thermal Ru ALD on Ru(0001) using CpRu(CO)2Me and O₃ (doses: 10 Pa for 2 s then 100 Pa for 10 s, with 5 s purges) was studied in a mean-field microkinetic model on optB88-vdW//rev-vdW-DF2 (worse than guessing on published processes) (remark: this model missed its lab check; the model has no sink for the precursor's carbon, so any that stays limits growth; self-limited growth), where its net GPC (Ru, 300 °C) equals 3.2 atoms/nm² and its net GPC (Ru, 400 °C) equals 3.3 atoms/nm².
calcium and silicon co-doped GaN, hexagonal BN-like polymorph with planarity enforced, 4.17% and 4.17% of cation sites respectively (cell and ions relaxed to zero stress, single Ga₄₄Ca₂Si₂N₄₈ SQS cell) was studied in HSE06 on r2SCAN+rVV10 geometries (remark: not checked against measurements), where its ΔE_VBM with respect to the wurtzite phase (aligned at anion sites) equals 0.49 eV and its E_CBM − E_CBM(wurtzite), aligned at the anions equals -0.06 eV.
the third saddle point along the reaction coordinate for Si–Sn cleavage by OH⁻ in water (SiGeSn modeled as a SiH₂(OH)-SnH₃ cluster) (3 further explicit waters, etchant at 1 mol/L, associative path; at this point: H transfer) was studied in B3LYP-D4/C-PCM, where its interatomic distance r(Si-Sn) for the bond to the departing group equals 4.169 Å and its imag. freq. (abs. value) equals 1062 cm⁻¹.
Within B2GP-PLYP-D3(BJ)//ωB97X-D3(BJ), the reaction HfCl₄(NH₃)(g) + e⁻ → HfCl₃(NH₃)⁻(g) + Cl(g) (remark: not checked against measurements) is found to have a thermochemical reaction threshold ΔE(0 K) of 4.24 eV.
the gas-phase electron-impact dissociative ionization ZrHCl + e⁻ → H⁺ + ZrCl + 2e⁻ was studied in r2SCAN-D4//ωB97X-D3(BJ) (remark: not checked against measurements; a ground state's spin is unsure), where its thermochemical reaction threshold ΔE(0 K) equals 16.57 eV.
Within r2SCAN with semicore states, an O atom (bonded to 1 In and 3 Zn at 1.95 to 2.13 Å) in amorphous In-Zn oxide (In:Zn = 1:2) (defect-free, quenched sample 1) (remark: such values missed their lab check; a learned potential made the glass) is found to have a NQCC C_Q for ¹⁷O of 2.08 MHz.
Within r²SCAN, an O atom (bonded to 1 In, 1 Ga and 1 Zn; 2.73 Å from the defect) at an O vacancy (charge 0; the missing O was bonded to 1 Ga and 2 Zn; nearest metals Zn at 1.7 Å, Ga at 1.9 Å, Zn at 2.5 Å, Zn at 3.3 Å and Ga at 3.8 Å) in a-InGaZnO₄ at a low density of 5.53 g/cm³ (remark: not checked against measurements; a learned potential made the glass; it may ionize in a larger cell; with the core hole its sign may differ) is found to have an initial-state O 1s core-level binding energy shift relative to the O average in the defect-free film of -0.31 eV and an initial-state O 1s core-level shift (CLS) from the same atom's binding energy in the pristine structure of -0.06 eV.
Within PBE0-D3(BJ)//ωB97X-D3(BJ), the gas-phase dissociative ionization e⁻ + ZnCl2(SMe2) → ZnCl(SMe2)⁺ + Cl + 2 e⁻ (remark: not checked against measurements) is found to have a thermochemical reaction threshold ΔE(0 K) of 10.50 eV.